First-principles data

MS2 run on rhombohedral SrTiNi₂Sb₂ (R3m) (remark: doubtful: it includes the strain energy of another functional's geometry) finished: formation energy = -0.59 eV per atom
Stillinger-Weber (force field) run on CdZnSeTe (R3m), +1.6% biaxial strain in the (0001) plane (remark: without LO-TO splitting) finished: highest zone-center phonon = 293 cm⁻¹